Simulation summary

Crystal & Functional & Remark & Result \\
\hline
isolated Cu adatom on Cu(111) with 0.25 ML of Bi substituted into the surface layer & RPBE & not checked against measurements; the added element's arrangement is assumed & minimum activation energy for surface diffusion by hopping 0.349 eV; adatom–substrate atom exchange barrier 0.605 eV \\
single adatom of Mo on Ru(0001) with one quarter of its top-layer sites taken by Ir & RPBE & not checked against measurements; the added element's arrangement is assumed & minimum activation energy for surface diffusion by hopping 0.614 eV \\
single molybdenum atom on the (100) face of tungsten & r²SCAN+rVV10 & this method missed its lab check on barriers; the slab's magnetism may be an artefact & minimum activation energy for surface diffusion by hopping 1.840 eV; second-lowest directional hopping barrier for surface diffusion 2.343 eV; adatom–substrate atom exchange barrier 2.359 eV \\
lone ruthenium adatom on a pseudomorphic Nb monolayer film on Mo(110) & r²SCAN+rVV10 & not checked against measurements; the added element's arrangement is assumed & minimum activation energy for surface diffusion by hopping 0.582 eV \\